r²SCAN gives Ge2PbC3 (space group P3m1) an energy of formation of 0.90 eV/atom.
LDA gives MnPdNi6 (space group P4/mmm) (remark: doubtful) a volume of 10.7 Å³/atom.
PW91 gives FeYAsS (space group P4/nmm) (magnetic moments reversed on every other (100) plane) (remark: doubtful: it includes the strain energy of another functional's geometry) an energy relative to the ferromagnetic start of 7.00 meV per Fe atom.
PW91 predicts that NiAl (space group Pm-3m) (constrained to the PdAl lattice) has a density of states within about 0.2 eV of the Fermi level of 0.495 states/eV per atom, a mean Fermi velocity of 6.678 10⁵ m/s and a largest spin moment on one atom of 0.000 μB.
GGA-PBEsol gives Ru5Rh (space group C2/m) (biaxially strained by +0.8% in the (001) plane) a density of states within about 0.2 eV of the Fermi level of 1.052 states/eV per atom, an energy relative to the unstrained cell of 3.553 meV/atom and a mean in-plane stress, positive in tension of 5.834 GPa.
PET-OMat-S+D3(BJ) (machine-learned potential) predicts that ordered Sc0.5Al0.5N (space group C2/m) has a volume of 11.5 Å³/atom.
GGA-PBE gives a 2D sheet of VNbS4 a net moment of 0.29 μB/atom.
GGA-PBEsol predicts that ordered CeTe0.5S0.5 (space group P4/mmm) (biaxially strained by +1% in the (100) plane) has a lattice constant c of 6.025 Å, a density of 6.815 g/cm³, a mean distance to the nearest neighbour of 2.983 Å, a shortest distance from S to its first shell of neighbours of 2.983 Å, a longest distance from S to its first shell of neighbours of 3.013 Å and a strain normal to the (100) plane of -0.736 %.
GGA-PBEsol gives Sn2Si3C2Ge3 (space group R3m) a density of states within about 0.2 eV of the Fermi level of 0.177 states/eV per atom.
GGA-PBEsol gives Mg14AlSb (space group P-6m2) an energy of formation of -0.03 eV/atom.
GGA-PBEsol predicts that ZrSiC2 (space group R3m) (+2.25% strain along [0001], no Poisson relaxation) (remark: doubtful) has a static permittivity of 21.4.
r²SCAN predicts that CeIr5 (space group P6/mmm) (at p = 10 GPa) has a density of states within about 0.2 eV of the Fermi level of 1.073 states/eV per atom.